{"formula": "ordered NiGa0.8Al0.2", "sg": "P4/mmm", "xc": "LDA", "density of states within about 0.2 eV of the Fermi level [states/eV per atom]": 0.410}
{"formula": "ordered Sr0.75Ca0.25Rh2", "sg": "Cm", "case": "neutral V_Sr defect (next to 3 Ca, 12 Rh and 1 Sr), 36 atoms/cell", "xc": "GGA-PBEsol", "remark": "doubtful: the average over energy may be far from the value at the Fermi level itself, and can even change the other way", "density of states within about 0.4 eV of the Fermi level [states/eV per atom]": 1.222}
{"formula": "Ga7As3Sb4", "sg": "Cm", "case": "Pb_Ga defect (site 5 of 7), 1 of 21 replaced", "xc": "r2SCAN+SOC", "remark": "doubtful: it includes the strain energy of another functional's geometry", "substitution energy [eV]": 1.7}
{"formula": "Pt2Cu4Al9", "sg": "R3", "xc": "HSE", "density of states within about 0.4 eV of the Fermi level [states/eV per atom]": 0.187}
{"formula": "TaGe2", "sg": "P3_212", "case": "Co_Ge defect, 1 of 18 replaced", "xc": "SOGGA", "remark": "doubtful: it includes the strain energy of another functional's geometry", "substitution energy [eV]": 0.9}
{"formula": "orthorhombic CaZrO3", "sg": "Pnma", "case": "Ru_Zr defect, 1 of 8 replaced", "xc": "LDA", "net spin moment of the cell [μB]": 2, "largest spin moment on one atom [μB]": 1.308}
{"formula": "(111) Sc6Ga2N surface", "sg": "Fm-3m", "case": "slab thickness = 15.0 Å", "xc": "GGA-PBEsol", "density of states within about 0.2 eV of the Fermi level [states/eV per atom]": 0.989}
{"formula": "NbCo6Al5", "sg": "Cmmm", "xc": "vdW-DF2", "density of states within about 0.4 eV of the Fermi level [states/eV per atom]": 0.521, "spin polarisation near the Fermi level [%]": 31.70, "largest spin moment on one atom [μB]": 0.440}
{"formula": "Mg2BeCd3Te6", "sg": "P3m1", "case": "Sb substituting for Te (site 3 of 6), 4.17% Sb", "xc": "HSE", "remark": "doubtful: the run may have ended in a false, metastable or unconverged electronic or spin state", "computed widest gap near the Fermi level [eV]": 1.722, "net spin moment of the cell [μB]": 0.000, "largest spin moment on one atom [μB]": 0.000}
{"formula": "(11-20) Cd2HgO3 surface", "sg": "R-3m", "case": "slab thickness = 5.1 Å", "xc": "vdW-DF2", "ionization energy [eV]": 5.0}
{"formula": "ScRh2CoB", "sg": "P4/mmm", "case": "neutral Rh-on-B antisite, 30-atom cell", "xc": "HSE", "density of states within about 0.4 eV of the Fermi level [states/eV per atom]": 0.215, "spin polarisation near the Fermi level [%]": -26.62, "net spin moment of the cell [μB]": 10.54, "largest spin moment on one atom [μB]": 2.153}
{"formula": "(001) HfNb2Mo8 surface", "sg": "C2/m", "case": "slab thickness = 13.7 Å", "xc": "HSE", "remark": "doubtful: it includes the strain energy of another functional's geometry", "surface energy [J/m2]": 3.3}